the reaction SiCl3OCH3* → CH3O* + SiCl3* on Si-terminated NbSi2(10-12) by rev-vdW-DF2 (remark: not checked against measurements) -> energy change of the surface reaction, each species adsorbed on its own -0.88 eV
ZB AsIn, Zn on the In site, defects of charge -1 at 1 × 10²⁰ cm⁻³, no scattering by free electrons or holes by PBEsol (partly with r2SCAN force constants) + T-matrix and Boltzmann transport (remark: the same calculation in r2SCAN missed its lab check on dopants that give free carriers; the defect's scattering is probably a little low; the change in the bonds probably reaches beyond the atoms calculated; the host's gap nearly or wholly closes in this functional) -> mode-averaged phonon-defect scattering rate at 0.5 THz with only the interatomic force constants (IFCs) perturbed 0.013 ns⁻¹, mode-averaged phonon-defect scattering rate at 1 THz with only the interatomic force constants (IFCs) perturbed 0.49 ns⁻¹, mode-averaged phonon-defect scattering rate at 1.5 THz with only the interatomic force constants (IFCs) perturbed 12 ns⁻¹, mode-averaged phonon-defect scattering rate at 2 THz with only the interatomic force constants (IFCs) perturbed 6.0 ns⁻¹
an isolated pair of neutral Na and Tl atoms, lowest electronic state found, spin-unrestricted by scalar-relativistic r2SCAN -> excess of α over β electrons at an interatomic distance of 2.2 Å 2, excess of α over β electrons at an interatomic distance of 2.4 Å 2, excess of α over β electrons at an interatomic distance of 2.6 Å 2, excess of α over β electrons at an interatomic distance of 2.8 Å 2
otherwise clean Si(001)-2×1, strained by −1.5% in its plane, reaction SiH2Cl* → SiHCl* + H* (decomposition of an adsorbed fragment; the group's H moves to a surface Si atom that is three or more bonds from its site, and its Si atom bonds to a surface Si atom that is two bonds from its site) at the two atoms of one dimer (Si-SiH2Cl and Si-Cl), 2.29 nm² cell by transition-state theory on HSE06-D3(BJ)//r2SCAN+rVV10 (remark: r2SCAN+rVV10 missed its lab check on barriers; a lower path may exist) -> log k (base 10, s⁻¹), 400 °C 0.4, log k (base 10, s⁻¹), 600 °C 3.1, log k (base 10, s⁻¹), 800 °C 4.9, log k (base 10, s⁻¹), 1000 °C 6.0
gaseous CoMe(CO)3, name: tricarbonyl(methyl)cobalt by B2GP-PLYP-D3(BJ)//ωB97X-D3(BJ) (remark: not checked against measurements; the double hybrid and the other functionals disagree; a ground state's spin is unsure) -> ionisation energy (vertical) 8.58 eV, ionization energy (adiabatic) 8.45 eV
breaking of the Hf-O bond by aqueous F⁻ in hafnium silicate modeled as the cluster Hf(OH)3-OSi(OH)3, with 3 extra explicit water molecules and 1 M etchant, route where the new group first attaches to the metal by LC-ωPBE-D3(BJ)/SMD//B3LYP-D4 (remark: this method missed its lab check; the change with temperature is unreliable; the metal has fewer neighbors than in many solids, so may react far more easily than its film; the metal may hold too few waters; ωB97M-V's barriers on metals are below measured ones; forms with a further bridge, which can be much lower, were left out) -> common logarithm of the transition-state theory (TST) rate per bond per second in 1 molar etchant at 80 °C 5.3
Ir (Fm-3m), substitutional La on the Ir site at the (111) intrinsic stacking fault by r²SCAN (remark: this method missed its lab check) -> Δγ per 1% of sites (dilute random solution estimate) -36.7 mJ/m²
bixbyite In2O3, Y on the In site, defect charge 0, In site with CN = 6, host d(In–O) = 2.13–2.23 Å by r²SCAN -> Bader effective charge of an individual In atom at a distance of 5.1 Å from the defect center 1.93 e
monoclinic HfO2 (P21/c), Cd on Hf's site by HSE06 (remark: the host's gap may be too narrow) -> (+/2+) thermodynamic transition level above the valence band edge 0.45 eV, (+/2+) thermodynamic transition level below the conduction band edge 5.23 eV, (0/+) thermodynamic transition level above the valence band edge 0.72 eV, (0/+) thermodynamic transition level below the conduction band edge 4.97 eV, (2-/0) thermodynamic transition level above the valence band edge 1.21 eV, (2-/0) thermodynamic transition level below the conduction band edge 4.48 eV
bare Si0.5Ge0.5(100), with buckled dimers (p(2×2)), reaction SiCl4 → SiCl3* + Cl*, 1.22 nm² cell by rev-vdW-DF2//r2SCAN+rVV10 (remark: r2SCAN+rVV10 missed its lab check on barriers; a lower path may exist; one random arrangement of the alloy; the saddle covers only part of the step) -> activation barrier relative to the adsorbed state 0.41 eV, ΔETS (vs. separated reactants) -0.01 eV
the gas-phase dissociative ionization e⁻ + Zn(allyl)Cl → ZnCl⁺ + allyl + 2 e⁻ by CCSD(T)//ωB97X-D3(BJ) (remark: not checked against measurements) -> thermochemical threshold at 0 K 11.52 eV
Al(OH)F(H2O)–OAl(OH)2(H2O) + H3O⁺(aq) (Al–O acid hydrolysis, Al2O3 cluster model), extra explicit H2O: 3, etchant: 1 mol/L, reaction type: hydrolysis by ωB97M-V/SMD//B3LYP-D4 (remark: this method missed its lab check; the metal has fewer neighbors than in many solids, so may react far more easily than its film; the metal may hold too few waters; ωB97M-V's barriers on metals are below measured ones; forms with a further bridge, which can be much lower, were left out) -> Gibbs free energy of activation ΔG‡ at 25 °C for the greatest climb from the reactants or any previously reached minimum 62.9 kJ mol⁻¹, common logarithm of the transition-state theory (TST) rate per bond per second in 1 molar etchant at 25 °C 1.8
PF2O adsorbed on Co(0001) by rev-vdW-DF2 -> q_Bader(ads) -0.57 e, adsorption-induced work function change at a coverage of one adsorbate per 0.85 nm² 0.35 eV, highest-frequency harmonic mode of the adsorbate 902 1/cm
a-InGaZnO (In:Ga:Zn = 2:1:1), In atom (bonded to 6 O; 2.66 Å from the defect) at an O vacancy holding two H (charge +2; as one H on metal and a hydroxyl; the missing O was bonded to 3 In; nearest metals In at 1.9 Å, In at 2.1 Å, In at 2.3 Å, In at 3.1 Å and Ga at 3.3 Å) by r²SCAN (remark: such values missed their lab check, which had only other elements; a learned potential made the glass) -> ¹¹⁵In quadrupolar coupling constant C_Q 271 MHz, quadrupolar asymmetry parameter ηQ 0.21
He–Ti pair (neutral atoms, isolated), lowest unrestricted SCF solution located by scalar-relativistic MP2 (remark: unlike r2SCAN's) -> excess of α over β electrons at an interatomic distance of 1.4 Å 2, excess of α over β electrons at an interatomic distance of 1.5 Å 2, excess of α over β electrons at an interatomic distance of 2 Å 2, excess of α over β electrons at an interatomic distance of 2.2 Å 2, excess of α over β electrons at an interatomic distance of 2.4 Å 2
the gas-phase insertion WCl5 + SiH2 → W(SiH2Cl)Cl4 by ωB97M-V//ωB97X-D3(BJ) (remark: this method missed its lab check on transition metals' reaction enthalpies; strong spin-orbit coupling is left out; the bond is only partly broken in the product) -> ΔH_rxn at 298 K -251.8 kJ mol⁻¹, Gibbs free energy change for the reaction at 100 °C and 1 bar -193.9 kJ mol⁻¹, Gibbs free energy change for the reaction at 200 °C and 1 bar -178.3 kJ mol⁻¹, Gibbs free energy change for the reaction at 300 °C and 1 bar -162.9 kJ mol⁻¹, Gibbs free energy change for the reaction at 400 °C and 1 bar -147.6 kJ mol⁻¹
gas-phase reaction CrBr2 → CrBr + Br by a collision-limit estimate on ωB97M-V//PBE0-D3(BJ) (remark: not checked against measurements) -> upper limit of log10 k∞ (k∞ in s⁻¹) at 200 °C -17.1, upper limit of log10 k∞ (k∞ in s⁻¹) at 300 °C -11.4, upper limit of log10 k∞ (k∞ in s⁻¹) at 400 °C -7.4
decomposition of adsorbed CCHNC to adsorbed CHC and adsorbed CN on the Ni(111) surface by RPBE//rev-vdW-DF2 (remark: not checked against measurements) -> energy change of the surface reaction, each species adsorbed on its own 0.20 eV
rutile VO2 (P42/mnm) by rev-vdW-DF2 (remark: has imaginary modes; open d shells are described poorly without a U) -> shortest O-O interatomic distance 2.588 Å, shortest O-V interatomic distance 1.917 Å, shortest V-V interatomic distance 2.829 Å
amorphous HfO2 between W(110) electrodes, O atom (bonded to 2 Hf at 1.98 to 2.00 Å and 1 W at 2.12 Å; 2.2 Å into the amorphous HfO2 from the electrode's outer plane) in a stack by r²SCAN (remark: one small model of the interface; the stack has a lower, rebuilt form) -> topological (Bader) charge of O in the ground state -1.33 e, occupancy gain of the atom carrying the core hole (states within about ±1 eV of EF) -0.02
dangling bond on an N atom bonded to two Si, near the Si3N4–Si(001) interface, at a depth of 1.4 Å in amorphous Si3N4 from interface 2 by HISS (remark: one site in one model; shallow levels aren't counted) -> defect charge stable across the Si bandgap -1 e
amorphous InGaZnO4 of low density (5.53 g/cm³), Zn atom (neighbours O at 1.94, 1.99, 2.04 and 2.35 Å; nearest metal Ga at 2.96 Å; 6.34 Å from the defect) at an O vacancy holding one H (charge 0; as H on metal; the missing O was bonded to 1 In, 2 Ga and 1 Zn; nearest metals Ga at 1.8 Å, In at 2.5 Å, Ga at 2.6 Å, Zn at 2.6 Å and Zn at 3.3 Å) by r²SCAN (remark: a learned potential made the glass; it may ionize in a larger cell; this form is never the stable one in HSE06) -> s-like net spin within the atom's PAW radius 0.004 electrons, spin-up minus spin-down p occupancy of the atom's PAW sphere 0.000 electrons, net spin of d character in the atom's projector augmented-wave sphere 0.001 electrons
surface reaction CH2CO* + O* ⟶ CHCO* + OH* on the W(110) slab by harmonic transition-state theory on RPBE//rev-vdW-DF2 -> log10 of the forward rate constant in s⁻¹ at 200 °C, per site at unit coverages -1.2, log10 of the forward rate constant in s⁻¹ at 300 °C, per site at unit coverages 1.4, log10 of the forward rate constant in s⁻¹ at 400 °C, per site at unit coverages 3.2, lg(k_rev/s⁻¹) at 300 °C, site-normalised, unit coverages 5.6
α-cristobalite SiO2 (101) with silanol number αOH = 4.9 nm⁻² (single silanols), Cl atom (in Cl2MoO; bonded to Mo) of the adsorbed product of the step O-MoOCl3* + H → O-MoOCl2* + HCl (earlier: MoOCl4 binds at O-H and loses Cl as HCl), adsorbate coverage of 0.61 per nm² by PBEsol ΔSCF on r2SCAN+rVV10 geometries (remark: its lab check passed, but had no case like this; the product may have lower forms) -> BE(Cl 2p3/2) relative to E_vac of the surface prior to adsorption (single-line experimental calibration) 204.41 eV
amorphous Si2N2O with 1.7 NH2, 3.4 OH and 3.4 NH per nm², surface O atom (bonded to H and Si; 0.4 Å below the surface's top heavy atom) by PBEsol ΔSCF on r2SCAN+rVV10 geometries (remark: its lab check passed, but had no case like this; one small patch, and a learned potential made the glass; the surface is metastable, as it has a lower form) -> O 1s CEBE (vs. vacuum, calibrated to one measured line) 537.92 eV, O 1s BE shift from the substrate signal 1.57 eV
elementary step CHCC* → CH* + C2* on RhAl(110) with mixed Al/Rh termination by harmonic transition-state theory on rev-vdW-DF2 (remark: this method missed its lab check on barriers) -> log10(kf/s⁻¹) at 200 °C -0.7, log10(kf/s⁻¹) at 300 °C 1.7, log10(kf/s⁻¹) at 400 °C 3.4, lg(k_rev/s⁻¹) at 300 °C, site-normalised, unit coverages 3.4
Sc/Nb co-doped tetragonal Hf0.5Zr0.5O2 (P42/nmc) with 12.5% Sc and 12.5% Nb on the cation sites, fully relaxed, single Hf12Zr12Sc4Nb4O64 SQS by LDA (remark: the same calculation in r2SCAN+rVV10 missed its lab check) -> energy relative to the polar orthorhombic Pca2_1 phase 30.5 meV per formula unit
a free-standing (001) film of 2 cation layers cut from tetragonal (P42/nmc) ZrO2, indexed on a 3.6 × 3.6 × 5.2 Å cell, with 2 H2O taken up on each face per 26 Å² cell by one-shot HSE06 on r2SCAN+rVV10 orbitals and geometries (remark: not checked against measurements) -> polymorph energy of the bulk from which the slab was cut, measured from the monoclinic (P21/c) bulk 96.6 meV per cation
Al(C2H5)Cp adsorbed on Al/Co-terminated CoAl(110) by rev-vdW-DF2 -> smallest bond length between Al of the adsorbate and Co of the surface 2.45 Å, shortest Al_ads–Al_surf distance 2.55 Å, smallest bond length between C of the adsorbate and Co of the surface 2.07 Å, smallest bond length between C of the adsorbate and Al of the surface 2.25 Å, longest Al-C bond length in the adsorbate 2.21 Å, maximum C-C bond length within the adsorbate 1.53 Å
gas-phase dissociative electron attachment e⁻ + TiCp(NMe2)3 → Ti(NMe2)3 + Cp⁻ by ωB97M-V//ωB97X-D3(BJ) (remark: not checked against measurements) -> thermochemical threshold at 0 K 1.49 eV
the Ni adatom on Al-terminated CsCl-type NiAl(100), ideal cut, lowest-energy termination by RPBE (remark: the same calculation in r2SCAN missed its lab check on pure metals' adatoms; this ideal face wouldn't be stable in equilibrium) -> hopping barrier 0.86 eV
a-InGaZnO (In:Ga:Zn = 3:1:2), H on metal at interstitial H (charge -1) by r²SCAN (remark: such values missed their lab check, which had only other elements; a learned potential made the glass; some sites aren't minima in HSE06; some sites include a lasting rearrangement of the glass; most sites probably have a lower form) -> ²H quadrupole coupling e²qQ/h (C_Q), average magnitude over 22 sites 0.059 MHz, ²H nuclear quadrupole coupling constant C_Q (absolute value, minimum over 22 sites) 0.026 MHz, largest absolute ²H quadrupole coupling constant C_Q among 22 sites 0.078 MHz, spread (1 s.d.) in the absolute value of the nuclear quadrupole coupling constant C_Q of ²H among 22 sites 0.013 MHz, size of the quadrupole coupling C_Q of ²H (mean over the 3 sites where it's bonded to 1 In) 0.058 MHz, size of the quadrupole coupling C_Q of ²H (mean over the 4 sites where it's bonded to 1 In and 1 Ga) 0.067 MHz